Compound	Symmetry	Theory	CIELAB lightness L*	Color coordinate a*	Colour coordinate b*	Chroma in the CIE L*a*b* colour space
LaTh3N4	Cmmm	r²SCAN	57	37	33	50
Sr2MgIr4Sb3	P-4m2	r²SCAN	77	-5	8	9
CuIn8	I4/mmm	r²SCAN	96	0.00	1	1
NiCu3	R-3m	r²SCAN	85	0.00	6	6
Ta5Al4	P63/mcm	r²SCAN	77	0.00	4	4
Sr2MgPd4Si3	P-4m2	r²SCAN	82	-2	15	15
TiNbMnFe	P4mm	r²SCAN	82	-1	1	1
Rb2Cu2ZrSe4	C2/m	r²SCAN+rVV10	61	4	9	10
Hf5Ge3B	P63/mcm	r²SCAN	75	-3	-2	4
Mg4CuAu5	P4/mmm	r²SCAN	93	0.00	2	2
CaLaIr2Ga	Imm2	r²SCAN	73	3	4	5
La2HfIr4Ge3	P-4m2	r²SCAN	71	2	-3	4
LaCuAs2	Fmm2	r²SCAN	73	-2	-1	2
ordered W0.5Mo0.5Rh2	C2/m	r²SCAN	84	3	-4	5
Zr8Co2Pd	C2/m	r²SCAN	78	1	1	1
As2Te5	C2/m	r²SCAN+rVV10	79	-1	-5	5